First-principles data

r2SCAN+SOC gives the (110) surface of CaHf4Zn5 in P4/mmm (9.4 Å film) a density of states within about 0.2 eV of the Fermi level of 0.683 states/eV per atom. HSE12s+SOC gives RhRuTaGe(1 0 0) in I-4m2, #119 (film 4.0 angstroms in thickness) (remark: doubtful: it includes the strain energy of another functional's geometry) a surface energy of 2.49 J/m². MACE-MPA-0 (machine-learned potential) gives Ag6Eu2SrSi6 in Fmmm, #69 a shear modulus (Hill average) of 37.20 GPa, a Young's modulus (Hill average) of 95.26 GPa, a highest zone-centre vibration of the computed cell of 411.7 cm⁻¹, an energy of mixing from EuAg2Si2 and SrAg2Si2 in the I4/mmm structure of 2.914 meV/atom, a Poisson's ratio (Hill average) of 0.280 and a longitudinal speed of sound in a polycrystal of 4.290 km/s. WC gives HfCoSi in P4/nmm a density of states within about 0.4 eV of the Fermi level of 0.669 states/eV per atom. GGA-PBEsol predicts that ordered In0.2Al0.8Sb in I-4m2, #119 (remark: without LO-TO splitting) has a highest zone-center phonon frequency of 328 cm⁻¹. GGA-PBEsol predicts that ZnAgZr4 in P4/mmm, #123 has a density of states within about 0.2 eV of the Fermi level of 0.829 states/eV per atom. HSE06 gives Ni4Rh5(0 0 1) in I4/mmm, #139 (film 5.5 angstroms in thickness) (remark: doubtful: it includes the strain energy of another functional's geometry) a surface energy of 1.96 J/m². SOGGA gives the (10-10) surface of Ta2PtAl3 in P63/mmc (13.4 Å film) (remark: doubtful: it includes the strain energy of another functional's geometry) a surface energy of 2.36 J/m². HSE06 predicts that Sb substituting for Al (site 1 of 2) in D022 TiAl3 in I4/mmm (1 in 27) has a density of states within about 0.4 eV of the Fermi level of 0.294 states/eV per atom. PBEsol+DMFT predicts that the (111) surface of MnIr3 in Pm-3m (8.7 Å film) has a largest lasting moment of a d shell in the paramagnet of 3.627 μB and a largest instantaneous moment of a d shell of 3.790 μB. MS-B86bl gives GaTi3(1 0 0) in Pmmn, #59 (film 4.6 angstroms in thickness) a work function of 4.29 eV. LDA gives Mo substituting for Ti in Heusler TiCo2Sn in Fm-3m (25% Mo) a density of states within about 0.4 eV of the Fermi level of 0.948 states/eV per atom, a spin polarisation near the Fermi level of -18.61 %, a net spin moment of the cell of 7.337 μB and a largest spin moment on one atom of 0.822 μB. rVV10 gives a 2D sheet of WSTe in Pmma, #51 (layer count 1) an electron affinity of 3.89 eV. HSE06 predicts that Zr2Hf4SeS in Amm2 has a theoretical band gap of 0.00 eV. GGA-PBEsol predicts that a film with its surfaces parallel to the (101) planes of Pd2Pt4Mg2B (approximately 9 Å thick, {111} in cubic notation, with cadmium replacing the outermost magnesium) has a mean distance to the nearest neighbour of 2.231 Å, a height between the outermost atoms of 7.323 Å and a distance from a replaced site to the nearest atom of the rest of the film of 2.818 Å. GGA-PBEsol gives AlScYMg in F-43m, #216 a theoretical band gap of 0.00 eV.